Calculated properties

Task: estimate the r2SCAN result for the Ag–Sr antisite pair in tetragonal AgSrTeF (space group P4/nmm) (charge: 0) (remark: ends as another defect, in which an exchanged atom lies far from the site that it was given).
Answer: antisite pair formation energy (nearby sites) 3.07 eV